Simulation summary

We ran r2SCAN+rVV10 on Ga1 In1 S1 Se3 Zn1 [No. 1] and found that its rms displacement u_rms of S along [100] at T = 298 K is 0.106 Å, its b-axis RMS displacement of S at 298 K is 0.109 Å and its rms vibrational amplitude of sulfur in the c direction at 298 K is 0.102 Å.